Calculated properties

YGe3 [Cmcm, #63] by r2SCAN, for the best-conducting or the mean polarisation → lowest plasmon resonance energy (max-conductivity or avg. polarization) 16.13 eV
Mg13GeO12 [P4/nmm, #129] by r2SCAN, for the best-conducting or the mean polarisation → lowest plasmon resonance energy (max-conductivity or avg. polarization) 1.93 eV